First-principles data

## gaseous FeCp(SiH3)(CO)2⁺, doublet, cation of: dicarbonyl(cyclopentadienyl)(silyl)iron
ωB97X-D3(BJ) results
θ_max(C–Fe–Si): 80 degrees
Cnt–Fe–Si angle (Cnt = cyclopentadienyl centroid): 111 degrees